Computed values

Within PET-OMAD-S (machine-learned potential), the Hf4Ru3Ir (100) surface (I4/mmm) (d_slab = 11.4 Å) is found to have a surface energy per unit area of 2.10 J/m2.

the Ti2SnO6 (10-10) surface (P-31m) (d_slab = 13.0 Å) was studied in optPBE-vdW (remark: doubtful: it includes the strain energy of another functional's geometry), where its surface energy per unit area equals 1.77 J/m2.

the zinc(II) oxide (110) surface (I4cm) (d_slab = 4.5 Å) was studied in r2SCAN, where its surface energy per unit area equals 1.17 J/m2.

Within PBEsol, the BaAu2BiSb (100) surface (P4/nmm) (d_slab = 7.4 Å) is found to have a surface energy per unit area of 0.57 J/m2.